dissociation of gaseous CoF2(OH) into CoF2 and OH | PBE0-D3(BJ)//ωB97X-D3(BJ) (remark: not checked against measurements) | bond cleavage energy at 0 K: 2.12 eV
N in place of O at the 180° domain wall on (11-20) in R3c LiNbO3, the Y wall, charge -1, defect at (0.875, 0.25, 0.625) of the non-polar parent's rhombohedral cell, one defect per 82 Å² of wall | r²SCAN+rVV10 (remark: not checked against measurements) | energy barrier for moving the defect-free domain wall over the same wall area: 0.212 eV
β-Si3N4 in P63/m, Ir on Si's site, net spin 0 μB at charge -3 and 1 μB at charge -4 | DD-r²SCAN (remark: a lower electronic state was found; an unsure charge correction; such values missed their lab check) | vertical photoluminescence energy for electron capture at charge -3: 0.79 eV | vertical electron photoionization energy of the defect in charge state -4: 3.25 eV | vertical emission energy for radiative capture of a hole by the defect in charge state -4: 3.70 eV | E_abs for hole photoemission to the valence band from q = -3 (vertical): 6.16 eV
wurtzite AlN in P63mc, Ge on N's site, charge +2, spin 3/2, about C3v symmetry, nucleus: Al with 4 N at 1.85 to 1.94 Å and 1 Al at 2.61 Å, 4.63 Å from the atom with the most spin, mean of 3 alike | HSE06 | site spin magnetisation (Voronoi-cell integration): 0.009 electrons | net s-electron spin within the atom's projector augmented-wave sphere: 0.001 electrons | l = 1 component of the spin population in the atom's PAW sphere: 0.004 electrons | integrated d spin density inside the atomic PAW sphere: 0.002 electrons
the Σ3 (774)/(558)[1-10] asymmetric tilt grain boundary in bcc Ta | PBEsol+SOC + Landauer transport (remark: the same calculation in r2SCAN missed its lab check; may depend on the cell's size) | RA: 1.01 fΩ m² | electron reflection coefficient R (mean): 63.8 % | Landauer conductance per unit cross-sectional area: 0.6350 ×10¹⁵ S/m²
oxidative addition IrCl(CO)2(g) + NH3(g) → IrH(NH2)Cl(CO)2(g) | PBE0-D3(BJ)//ωB97X-D3(BJ) (remark: the same calculation in ωB97M-V missed its lab check on activation energies) | activation enthalpy at 298 K relative to the separated reactants on the singlet surface: 8.4 kJ mol⁻¹
molybdenum disilicide in I4/mmm, no. 139, Ru interstitial migration | optB86b-vdW on r²SCAN geometries (remark: not checked against measurements) | migration energy in the (001) plane: 2.17 eV | 3D migration barrier: 2.65 eV
Si(100)-(2×1), with one H on each dimer atom, C atom (in C6H10; bonded to 2 C, and to Si of the surface; one of 2 alike) of reacted 3-hexyne (inserted into a surface Si-Si bond), coverage 0.85 per nm² | r²SCAN ΔSCF on r²SCAN+rVV10 geometries (remark: not checked against measurements; other products may be lower) | core-level C 1s binding-energy shift (relative to C bonded to 2 C in gaseous hexyne): -1.37 eV | initial-state part of the C 1s shift (relative to C bonded to 2 C in gaseous hexyne): 1.18 eV | final-state (screening) part of the C 1s shift (relative to C bonded to 2 C in gaseous hexyne): -2.55 eV
CH4 on GaN(0001) terminated by a 3:1 mix of OH and H2O on the top Ga atoms, coverage 0.95 per nm², intact | rev-vdW-DF2//r²SCAN+rVV10 (remark: not checked against measurements; the slab has an unscreened polarization field; the surface is metastable, as it has a lower form) | adsorption energy, negative when adsorption is favourable: -0.13 eV
heavily Ti-doped ZnO (P6₃mc) at a doping level of 8.8×10²⁰ cm⁻³ (2.08% of Zn replaced), periodic array of neutral dopants, at the undoped r2SCAN lattice, no spin-orbit coupling | TASK on r²SCAN geometries (remark: the same calculation in HSE06 missed its lab check) | rigid-band blue shift of the absorption edge of the undoped host at the same electron density: 1.584 eV | electron optical mass (pristine host, rigid-band model, same carrier concentration): 0.506 m₀ | unscreened plasma frequency ħω_p (rigid-band model of the undoped host, same electron density): 2.19 eV
the gas-phase dissociative ionization e⁻ + WO2(NMe2)2 → WO2(NMe2) + NMe2⁺ + 2 e⁻ | ωB97M-V//ωB97X-D3(BJ) (remark: not checked against measurements; a ground state's spin is unsure; the ion is taken intact, though it has a lower isomer) | thermochemical reaction threshold ΔE(0 K): 12.60 eV
dissociation of adsorbed SiH4 into adsorbed SiH3 and H on Co/Si-terminated CoSi(100) with 20.5 preadsorbed Co atoms per nm², 1.17 nm² cell | harmonic transition-state theory on rev-vdW-DF2 (remark: this method missed its lab check on clean surfaces' barriers; the barrier may be too low, as DFT didn't follow the whole path) | log10 of the reactive uptake coefficient per gas-surface collision at T = 300 °C: 0.0
adsorbed SiHF2 on Ni/Si-terminated NiSi(111) | rev-vdW-DF2 (remark: this method missed its lab check) | formation energy relative to HF(g), SiH4(g) and H2(g): -3.28 eV
CH3C(a) → CH2C(a) + H(a) on the Al-terminated (100) face of RuAl | rev-vdW-DF2 (remark: this method missed its lab check) | energy barrier for the surface reaction from the adsorbed initial state: 0.70 eV
amorphous TiO2, reaction Ti-O + HF → Ti-F + H-O of one molecule with one Ti-O bond, at one 1.92 Å bond picked as typical, with the attacked Ti bonded to 6 O, and the leaving O to 3 Ti at angles of 97° and 155° to the bond | rev-vdW-DF2 on r²SCAN+rVV10 geometries (remark: the same calculation in r2SCAN+rVV10 missed its lab check on reaction energies; a learned potential made the glass; the search is unsure in glasses with a metal; the molecule splits at another bond first; the attacked bond doesn't fully break) | energy change on reaction, starting from the free gas and the gas-free glass (negative when favoured): -0.01 eV
the second intermediate in the aqueous cleavage of the Si-N bond of Si(NH2)3-NHSiF3 (a cluster model of silicon nitride) by HF2⁻, 3 further explicit waters, etchant at 1 mol/L, associative path; at this point: adduct | ωB97M-V/SMD//B3LYP-D4 | Wiberg bond index (WBI) for the Si-N bond to the departing group: 0.54 | intrinsic atomic orbital partial charge on the central silicon atom: 1.75 e | IAO charge on the leaving N: -1.22 e | Wiberg bond index (WBI) for the new Si-F bond: 0.40
InGaZnO4 in the amorphous phase, Ga atom (bonded to 4 O; 2.99 Å from the defect) at interstitial H (charge +1; as a hydroxyl; nearest metals In at 2.6 Å, In at 2.7 Å, Ga at 3.0 Å, Ga at 3.0 Å and Zn at 3.4 Å) | r²SCAN (remark: such values missed their lab check; a learned potential made the glass) | ⁷¹Ga quadrupolar coupling constant C_Q: -20.2 MHz | asymmetry parameter η of the electric field gradient tensor: 0.63
loss of one Cl atom from adsorbed SiCl3I to the surface, forming SiCl2I* and Cl*, on Si-terminated TiSi2 (C54) (111) | harmonic transition-state theory on rev-vdW-DF2 (remark: this method missed its lab check on barriers) | 200 °C forward rate constant, log10(k/s⁻¹): 7.4 | 300 °C forward rate constant, log10(k/s⁻¹): 8.3 | 400 °C forward rate constant, log10(k/s⁻¹): 8.9 | log10 of the reverse rate constant in s⁻¹ at 300 °C, per site at unit coverages: 0.2 | log10 of the reactive uptake coefficient per gas-surface collision at T = 300 °C: -4.8
monoclinic hafnium oxide, F_O–Al_Hf, charge +1, spin 1/2, on the O site with 3 Hf at a mean 2.08 Å, about C1 symmetry, nucleus: O with 3 Hf at 2.12 to 2.21 Å and 1 O at 2.40 Å, with the most spin | DD-PBE0 on HSE06 geometries (remark: a lower, rearranged state exists) | ¹⁷O hyperfine coupling (Axx + Ayy + Azz)/3: -50.7 MHz | anisotropic ¹⁷O hyperfine coupling constant b (A∥ = a + 2b): -109 MHz | quadrupolar coupling constant χ of oxygen-17: -11.5 MHz | site spin magnetisation (Voronoi-cell integration): 0.699 electrons
the reaction N2H4* + O* → NH2NH* + OH* on Mo(111) | r²SCAN+rVV10//rev-vdW-DF2 (remark: the same calculation in rev-vdW-DF2 missed its lab check) | activation energy relative to the separately adsorbed reactants: 0.08 eV
B in place of one Ni atom 0.7 Å below the Ni-terminated δ-Ni2Si(100) surface, axes b < a < c | rev-vdW-DF2 (remark: this method missed its lab check on pure metals; the clean slab may be magnetic) | substitution energy of B for Ni (B referenced to gas-phase BH3 minus 3/2 H2, Ni to ferromagnetic bulk Ni): 0.07 eV
amorphous In-Ga oxide (In:Ga = 1:5), In atom (bonded to 6 O; 3.26 Å from the defect) at an O vacancy (charge +2; the missing O was bonded to 2 In and 2 Ga; nearest metals Ga at 2.0 Å, In at 2.4 Å, In at 3.0 Å, Ga at 3.1 Å and In at 3.3 Å) | LAK on r²SCAN geometries (remark: such values missed their lab check, which had only other elements; a learned potential made the glass; includes a lasting rearrangement of the glass) | C_Q (e²qQ/h) of ¹¹⁵In: -349 MHz
gas-phase reaction RuCp2 + Si(CH3)(OSiH3)3 → Ru(CH3)Cp + Si(OSiH3)3(cyclo[CHCHCHCHCH]), second reactant: a molecular model of a methyl; surface modeled: a low-k organosilicate | ωB97X-D3(BJ) | length of the reacting Ru–C bond in the first reactant: 2.17 Å | Mayer bond order of the reacting Ru-C bond in the first reactant: 2.44 | Ru Hirshfeld charge (first reactant): 0.30 e | Si–C bond length (reacting bond, second reactant): 1.84 Å | BO_Mayer(Si–C) of the reacting bond in reactant 2: 1.22 | second reactant's Hirshfeld charge on the reaction-site silicon atom: 0.57 e
Ir2/W(110), unreacted with the surface | PBEsol (remark: the same calculation in r2SCAN+rVV10 missed its lab check) | energy of the heaped or upright form less the flat-lying form: 4.86 eV